Within PBEsol, cubic YPo (space group Fm-3m) (remark: without LO-TO splitting) is found to have a highest zone-center phonon frequency of 153 cm⁻¹.
orthorhombic TiZnO3 (space group Pnma) (fixed CdTiO3 cell) was studied in HSE06, where its onset of strong absorption (10 per μm) equals 3.918 eV, its reflectance at 589 nm equals 17.40 %, its refractive index at 589 nm equals 2.432, its extinction coefficient at 589 nm equals 0.000, its refractive index at 193 nm equals 2.091 and its extinction coefficient at 193 nm equals 1.167.
orthorhombic AlGaLi2O4 (space group Pmn2_1) was studied in rSCAN, where its mean electron effective mass equals 0.43 electron masses.
Within r²SCAN+SOC, cubic Rh3Cr (space group Pm-3m) (uniaxial strain ε = +3.6% along [111]) is found to have a theoretical band gap of 0.00 eV.
When unstrained Co2MnGe (L2_1, Fm-3m) is measured, the saturation moment per atom is 1.21 μB. Within BLYP, Heusler Co2MnGe ((001) in-plane biaxial strain of -0.8%) is found to have a net magnetic moment of 1.26 μB per atom.
Zr3NbAl2C2 (space group P3m1) was studied in PBEsol (remark: without LO-TO splitting), where its highest zone-center phonon frequency equals 601 cm⁻¹.
rhombohedral Sn3MnO8 (space group R-3m) was studied in rev-vdW-DF2, where its onset of strong absorption (10 per μm) equals 2.258 eV, its reflectance at 589 nm equals 23.83 %, its refractive index at 589 nm equals 2.850, its extinction coefficient at 589 nm equals 0.381, its refractive index at 193 nm equals 1.564 and its extinction coefficient at 193 nm equals 0.870.
MnCoNbSi2 (space group I-4m2) (on the lattice of MnCoZrSi2) was studied in PBEsol, where its theoretical band gap equals 0.00 eV.
Within HSE06, orthorhombic Fe2MnGe3 (space group Cmmm) (remark: doubtful) is found to have a volume of 16.2 Å³ per atom.
tetragonal KHBr2 (space group I4/mcm) (sheared by +1.5% between the [001] and [100] axes) was studied in PBEsol (remark: doubtful), where its hole mass (harmonic mean over directions) equals 0.973 m_e.
orthorhombic Al2CoSeO8 (space group Cmmm) (fixed CoAl2TeO8 cell) was studied in PBEsol, where its density of states within about 0.4 eV of the Fermi level equals 0.243 states/eV per atom, its spin polarisation near the Fermi level equals -57.18 % and its largest spin moment on one atom equals 0.625 μB.
rhombohedral AgCu2Sn3S8 (space group R-3m) (fixed Ti3Cu2AgS8 cell) was studied in HSE06, where its theoretical band gap equals 0.00 eV.
Within PBEsol, hexagonal Ga3Al3Ag2Fe (space group P-62m) is found to have a volume of 15.5 Å³ per atom.
orthorhombic NbGeO4 (space group Cmmm) ((001) in-plane biaxial strain of +2%) was studied in PBEsol+DMFT, where its largest lasting moment of a d shell in the paramagnet equals 0.173 μB, its largest instantaneous moment of a d shell equals 1.430 μB and its mass enhancement of the quasiparticles equals 1.158.
Within r²SCAN-L, rhombohedral VS2H (space group R3m) (under uniaxial strain of +3% in the [1-100] direction, other dimensions fixed) is found to have a hole mass (harmonic mean over directions) of 1.606 m_e.
Lu5Cu4Al (space group P4/mmm) was studied in HSE06, where its formation energy equals -0.31 eV per atom.